DFT (PBE) predicts that MgZn2O3 (P3m1) (+1.5% biaxial strain in the (0001) plane) has a V/N of 12.5 A^3/atom.